Simulation summary

Calculations on Pd5Te7 (C2/m) with r2SCAN meta-GGA yield a ρλ along the worst axis of 29.1 ×10⁻¹⁶ Ω m².
Calculations on K3Au3Bi2 (R-3m) with r²SCAN+rVV10 yield a B/G of 2.05, a speed of longitudinal sound waves of 2.27 km s⁻¹, a transverse speed of sound of 1.24 km s⁻¹, a v_m of 1.38 km s⁻¹, a θ_D of 132 K and a κ_min of 0.27 W/m·K.
Calculations on Y3Fe6CoNi2 (R-3m) with r2SCAN meta-GGA yield a plasma energy ħω_p of 2.95 eV, a square root of the mean-square Fermi velocity of 2.96 ×10⁵ m/s, a product of electrical resistivity ρ and carrier mean free path λ of 21.5 ×10⁻¹⁶ Ω m² and a transport spin polarization of 68 %.
With r2SCAN meta-GGA, we obtain for Al2 Au3 Pd1 Zr2 (#156) a plasma energy ħω_p of 3.16 eV, a square root of the mean-square Fermi velocity of 3.79 ×10⁵ m/s, a product of electrical resistivity ρ and carrier mean free path λ of 20.4 ×10⁻¹⁶ Ω m², a lowest plasma frequency ω_p of 2.02 eV, a largest principal plasma frequency of 3.59 eV and a ρ_0λ along the best axis of 16.7 ×10⁻¹⁶ Ω m².
With r²SCAN+SOC, we obtain for Br1 Cr1 Te1 (#156) a MCA constant of -2.92 MJ/m³, a MCA energy of -1.5 meV per magnetic atom and a spin-only saturation magnetization μ₀M_s of 0.44 T.
With r2SCAN meta-GGA, we obtain for ScIr2Zn (P4/mmm) a nearest-neighbour Ir–Zn distance of 2.64 Å and a nearest-neighbour Sc–Ir distance of 2.75 Å.
Calculations on La3 Mo1 N5 (#140) with HSE06 hybrid DFT yield a calculated band-gap energy of 1.51 eV.
Calculations on Ca1 Ni2 O12 Sr3 W2 (#1) with r²SCAN+U yield an average Bader volume of Sr of 15.4 Å3, an average Bader volume of Ca of 12.0 Å3, an average Bader volume of Ni of 8.6 Å3, an average Bader volume of W of 8.3 Å3 and an average Bader volume of O of 12.5 Å3.
With HSE06 hybrid DFT, we obtain for Ba4Mn3ScO12 (R-3m) a calculated band-gap energy of 0.38 eV.
Calculations on Cu1 O24 P6 Sb3 (#146) with r2SCAN meta-GGA yield an elastic tensor component C15 of 4.0 GPa.
With HSE06 hybrid DFT, we obtain for Zr2TiPd4As4 (Pm) a calculated band-gap energy of 0.00 eV.
Calculations on CaInAlS4 (Cmcm) with r2SCAN meta-GGA yield an average Bader volume of Ca of 13.4 Å3, an average Bader volume of In of 19.0 Å3, an average Bader volume of Al of 5.3 Å3 and an average Bader volume of S of 32.9 Å3.